Calculated properties

1. HgCdOSe (#29): GGA-PBEsol (remark: without LO-TO splitting) ω_max(Γ) 439 cm^-1
2. ordered Mg0.25Cd0.75S0.25Se0.75 (#8): GGA-PBEsol (remark: without LO-TO splitting) ω_max(Γ) 314 cm^-1